DFT results

crystal, symmetry, system, method, remark, result
hexagonal TaSi₂ (tantalum silicide), "P6₂22, no. 180", "Cu replacing Ta at a stacking fault with (0001) fault plane, R = 1/6[21̄1̄0]", RPBE on r²SCAN geometries, not checked against measurements; a lower structure may be missing, "segregation energy (on the site nearest the fault plane, negative if bound) 0.312 eV; segregation energy (on the lowest site near the fault, negative if bound) -0.085 eV"
"Si(100)(2×1)-H, one H atop each dimer atom", -, "etch step (*Si)SiF3 + F(g) → *Si• + SiF4(g) (F• breaking the last Si-Si back bond; once the site has reacted with 2 HF), lateral cell area of 1.18 nm²", HSE06-D3(BJ)//r²SCAN+rVV10, not checked against measurements; its electronic state is in doubt, "reaction energy (from the separated reactants to the adsorbed products, before desorption) -4.30 eV; desorption energy of the gaseous product 0.32 eV"